First-principles data

With optB88-vdW//rev-vdW-DF2, we obtain for I loss from SiIN(C(CH3)(NCH3))(CH3)* to give SiN(C(CH3)(NCH3))(CH3)* + I* on the Co/Si-terminated (100) facet of CoSi (remark: the same calculation in rev-vdW-DF2 missed its lab check; an adsorbate has partly split; close to its periodic image, so may depend on the cell's size; the top lies below the separated reactants or products) a forward activation barrier from the adsorbed reactant of 0.06 eV.

With PBEsol + defect scattering theory, we obtain for Al1 Os1 (Pm-3m) (remark: not checked against measurements; spin-orbit coupling would change it) a dilute-limit residual resistivity increase per at.% of excess Al, off-stoichiometry accommodated by Al antisites on the Os sublattice of 7.69 μΩ·cm.

With r2SCAN-D4//PBE0-D3(BJ), we obtain for the gas-phase reaction SiH3(OSiMe3) → SiH2 + SiMe3(OH) (remark: not checked against measurements) a ΔH_rxn at 298 K of 348.4 kJ mol⁻¹.

Calculations on the reaction InBr* + 2 F* → In vacancy + InF2Br(g) at a top In atom (originally bonded to 6 F) on (01-12)-oriented InF3 surface (surface area of 1.17 nm² per cell) with RPBE//r2SCAN+rVV10 (remark: not checked against measurements) yield a desorption energy (E_des) of the etch product of 2.88 eV.

Calculations on a free pair of neutral phosphorus and germanium atoms (lowest-lying state found, measured from the free-atom dissociation limit) with scalar-relativistic MP2 (remark: not checked against measurements) yield a pair interaction energy at an interatomic distance of 1.8 Å of -2.137 eV and a pair interaction energy at an interatomic distance of 2 Å of -3.072 eV.

Calculations on a Ga atom (bonded to 4 O; 3.60 Å from the defect) at interstitial H (charge -1; as H on metal; nearest metals Ga at 1.6 Å, In at 1.9 Å, Ga at 2.7 Å, Zn at 3.1 Å and Ga at 3.2 Å) in amorphous In-Ga-Zn oxide (In:Ga:Zn = 2:2:1) with LAK on r2SCAN geometries (remark: such values missed their lab check; a learned potential made the glass; usually not the lowest form at this charge) yield a ⁷¹Ga C_Q of 14.3 MHz.

Calculations on an O atom (bonded to 1 In and 2 Ga; 3.56 Å from the defect) at interstitial H (charge +1; as a hydroxyl; nearest metals In at 2.8 Å, Zn at 2.9 Å, In at 3.0 Å, Zn at 3.0 Å and In at 3.1 Å) in low-density a-InGaZnO4 model with ρ = 5.24 g·cm⁻³ with LAK on r2SCAN geometries (remark: such values missed their lab check; a learned potential made the glass; includes a lasting rearrangement of the glass) yield an oxygen-17 quadrupolar coupling C_Q of 5.04 MHz.

With binary-encounter-Bethe (BEB) theory on Hartree-Fock orbitals with an ωB97M-V threshold, we obtain for gaseous MnMe (name: methylmanganese) (remark: not checked against measurements; Hartree-Fock's electronic state may differ from DFT's; a ground state's spin is unsure) an electron-impact TICS at 50 eV of 7.21 Å², an electron-impact TICS at 70 eV of 7.30 Å², an electron-impact TICS at 100 eV of 6.95 Å², an electron-impact TICS at 200 eV of 5.50 Å², an electron-impact TICS at 500 eV of 3.31 Å² and an electron-impact TICS at 1000 eV of 2.04 Å².